Within ωB97X-D3(BJ), gaseous InBrF2 is found to have an electric dipole moment of 1.68 D.